Computed values

LiHC2O2 [P21/c, No. 14] was studied in r²SCAN+rVV10, where its net magnetic moment μ equals 0.0 μ_B/atom.